Computed values

Task: estimate the LDA result for V3Mo (Cmcm).
Answer: average DOS within approximately ±0.2 eV of the Fermi level 1.347 states/eV per atom

Task: estimate the HSE06 result for the (110) surface of Rh4PtGa5 (P4/mmm) (8.3 Å film).
Answer: average DOS within approximately ±0.2 eV of the Fermi level 0.305 states/eV per atom

Task: estimate the HSE06 result for the Ni8Co3Fe(10-10) surface (P-31m, no. 162) (film thickness 7.4 Å) (remark: doubtful: the cells may be in different spin or electronic states, so their differences needn't come from the stated change).
Answer: average DOS within approximately ±0.2 eV of the Fermi level 0.191 states/eV per atom, electron spin polarization in an energy window around E_F 13.50 % and maximum local spin moment 3.394 μ_B

Q: What does r2SCAN give for the Cu2Ni(10-11) surface (P-3m1, no. 164) (film thickness 10.2 Å)?
A: The average DOS within approximately ±0.2 eV of the Fermi level is 0.650 states/eV per atom.